Simulation summary

Cr1 O6 Pu1 Zn1 in P-31c, trigonal was studied in DFT (r2SCAN), where its computed energy band gap equals 0.49 eV.